We ran HSE06 hybrid DFT on monoclinic ordered K<sub>0.5</sub>Rb<sub>1.5</sub>PdO<sub>2</sub> (Cm) (remark: doubtful: it includes the strain energy of another functional's geometry) and found that its excess enthalpy over a mechanical mixture of Immm Rb<sub>2</sub>PdO<sub>2</sub> and Immm K<sub>2</sub>PdO<sub>2</sub> is 3.708 meV atom⁻¹.

We ran TM on KRbPdO2 (C2/m) and found that its excess enthalpy over a mechanical mixture of Immm Rb<sub>2</sub>PdO<sub>2</sub> and Immm K<sub>2</sub>PdO<sub>2</sub> is 6.333 meV atom⁻¹.